DFT results

Crystal; Space group; System; Method; Remark; E_form [eV]
TiTaMo₂; P4mm; neutral Mo antisite on the Ti site (Mo_Ti), 32-atom supercell, elemental reference states; hybrid DFT (HSE06); doubtful: it includes the strain energy of another functional's geometry; -0.5
Y₆RuI₁₀; P1̄; neutral vacant Y site (Va_Y) (site 2 of 3), 34-atom supercell, elemental reference states; MACE-MPA-0 (machine-learned potential); -; 1.8